Simulation summary

ClF3 adsorbed on Si(100)-(2×1), with one F on each dimer atom, coverage 0.85 per nm², reacted: split into Cl (on Si) and 3 × F (on Si), 3 Cl-F bonds opened by ωB97M-V//r2SCAN+rVV10 (remark: not checked against measurements; other products may be lower) -> reactive adsorption energy from the gas (negative if exothermic) -12.28 eV